Computed values

Formula; Case; Method; Remark; Result
an isolated pair of neutral Br and Cs atoms; lowest electronic state found, relative to the separate atoms; scalar-relativistic ωB97M-V; not checked against measurements; "interaction energy (0.3 Å apart) 11142.7 eV; interaction energy (0.35 Å apart) 7603.1 eV; interaction energy (0.4 Å apart) 5241.8 eV; interaction energy (0.45 Å apart) 3713.6 eV; interaction energy (0.5 Å apart) 2728.5 eV; interaction energy (0.6 Å apart) 1583.5 eV"
a-InGaZnO (In:Ga:Zn = 4:2:3); Ga atom (bonded to 4 O at 1.80 to 1.92 Å), undefected host, quenched structure no. 1; LAK on r2SCAN geometries; "such values missed their lab check; a learned potential made the glass"; quadrupole coupling C_Q of ⁷¹Ga 20.3 MHz
NH2 on fluorinated wurtzite ZnO(10-10) with 11.9 F/nm²; undissociated, 0.75 molecules/nm²; r2SCAN+rVV10; "the gap nearly closes, so it's sensitive to the cell and method; the surface is metastable, as it has a lower form; a bond of the surface opens"; "net Bader charge on the adsorbate -0.45 e; vacuum level shift on adsorption -0.33 eV; magnitude of the adsorbate's Hirshfeld spin moment 0.00 μB"
amorphous InGaZnO4 of low density (5.24 g/cm³); "O atom (bonded to 1 In, 1 Ga and 1 Zn; 3.01 Å from the defect) at an O vacancy holding two H (charge 0; as two H on metals; the missing O was bonded to 2 In and 1 Ga; nearest metals Ga at 1.8 Å, In at 2.3 Å, In at 2.4 Å, Ga at 3.2 Å and Ga at 3.4 Å)"; r2SCAN meta-GGA; "not checked against measurements; a learned potential made the glass; with the core hole its sign may differ"; "initial-state O 1s binding-energy shift (relative to its element's mean in the defect-free film) 0.35 eV; initial-state O 1s binding-energy shift (relative to the same atom without the defect) 0.48 eV"
solid Hf(C7H7)(C5H5) (C7H7 has SMILES C1=CC=C[CH-]C=C1); molecular crystal, space group Pnma, 4 formula units per primitive cell, hypothetical packing copied from the Zr analogue; rev-vdW-DF2; "this method missed its lab check on differences between like compounds; this functional's sublimation energies depend on the pseudopotentials"; "static sublimation energy (no vibrations) 108.5 kJ/mol; sublimation enthalpy at 298 K 102.4 kJ/mol; energy to separate the crystal into unrelaxed molecules 109.8 kJ/mol; energy change of a free molecule on relaxing from its shape in the crystal -1.3 kJ/mol"
[Ru(cyclo-CH2CHCHCHCHCH)(C6H6)] adsorbed on the (10-15) surface of ruthenium; -; r2SCAN+rVV10//rev-vdW-DF2; the same calculation in rev-vdW-DF2 missed its lab check; formation energy (against Ru(s), CH4(g) and H2(g)) 9.35 eV
a-HfO2 with a surface OH coverage of 6.7 per nm²; "reaction C6H6N* + H2 → aniline + H* at a full inhibitor layer of aniline (bound by aniline + OH* → C6H6N* + H2O; 4.2 per nm²), 1.19 nm² surface unit cell, gas-phase pressure of 10 Pa"; transition-state theory on rev-vdW-DF2//r2SCAN+rVV10; "r2SCAN+rVV10 missed its lab check on layers' densities and losses; a lower path may exist; one patch of a glass that a learned potential made; the loss may only thin the layer"; "log10 of the net rate per site in s⁻¹, ignoring competing reactions (150 °C) -10.1; log10 of the net rate per site in s⁻¹, ignoring competing reactions (250 °C) -7.7; log10 of the net rate per site in s⁻¹, ignoring competing reactions (350 °C) -6.1; log10 of the net rate per site in s⁻¹, ignoring competing reactions (450 °C) -4.9"
freestanding (111)-oriented monoclinic ZrO2 (P21/c) thin film with a thickness of 2 cation layers; uncovered surfaces; PBEsol on r2SCAN+rVV10 geometries; not checked against measurements; "surface energy (mean of both faces) 1.26 J/m2; energy relative to the bulk monoclinic (P21/c) phase 969.0 meV per cation; magnitude of the difference between its faces' vacuum levels 0.00 eV"
Mo(NMe2)4 adsorbed on Si(100)-(2×1), with one Cl on each dimer atom; undissociated, 0.85 molecules/nm²; r2SCAN+rVV10; the gap nearly closes, so it's sensitive to the cell and method; "shortest nonbonded distance from adsorbate H to surface Cl 2.82 Å; largest change in Mo-N bond length on adsorption -0.026 Å"
single Rh adatom at a densely packed step edge of Ir(100); -; transition-state theory on r2SCAN+rVV10; this method missed its lab check on barriers; "rate per path of hopping along the step's foot (25 °C) 0.0014 s⁻¹; rate per path of hopping along the step's foot (100 °C) 2.0 s⁻¹; rate per path of hopping along the step's foot (250 °C) 7300 s⁻¹; rate per path of hopping along the step's foot (400 °C) 690000 s⁻¹"
hydroxylated α-Al2O3 substrate, (0001) face, bridging OH site density 15.3 nm⁻²; reaction O-H* + HfCl4 → O-HfCl3* + HCl (first ligand exchange), slab model with a 1.37 nm² lateral cell; r2SCAN+rVV10; this method missed its lab check on barriers; "activation barrier (from the adsorbed state) 1.09 eV; transition-state energy (relative to the separated reactants) -1.57 eV"
B3 AlAs; Zn interstitial, charge state +2, free-carrier scattering neglected, defect concentration 1 × 10²⁰ cm⁻³; PBEsol (partly with r2SCAN force constants) + T-matrix and Boltzmann transport; "the same calculation in r2SCAN missed its lab check on dopants that give free carriers; the defect's scattering is probably a little low"; "mean phonon-defect scattering rate (0.5 THz) 0.019 ns⁻¹; mean phonon-defect scattering rate (1 THz) 0.46 ns⁻¹; mean phonon-defect scattering rate (1.5 THz) 5.3 ns⁻¹; mean phonon-defect scattering rate (2 THz) 90 ns⁻¹; mean phonon-defect scattering rate (3 THz) 62 ns⁻¹; mean phonon-defect scattering rate (4 THz) 86 ns⁻¹"